DFT results

Task: estimate the HSE06 result for Ti on Al's site next to Zn on Al's site in wurtzite AlN in P63mc (charge +1, spin 1/2, about Cs symmetry, nucleus: Al with 4 N at 1.87 to 1.90 Å, 1.9 Å from the atom with the most spin, mean of 2 alike) (remark: the isotropic part lacks core polarization).
Answer: ²⁷Al principal hyperfine constant Aii (smallest in magnitude) -21.9 MHz, intermediate-magnitude principal component of A(²⁷Al) -24.3 MHz and largest-magnitude principal value of the ²⁷Al hyperfine tensor -25.0 MHz